Computed values

## dissociation of adsorbed C2H6 into adsorbed C2H5 and H on Mo/N-terminated β-Mo2N(001)
r2SCAN+rVV10//rev-vdW-DF2 results
remark: the same calculation in rev-vdW-DF2 missed its lab check
energy barrier for the surface reaction from the adsorbed initial state: 0.71 eV
transition-state energy referenced to the vapor-phase reactant: 0.28 eV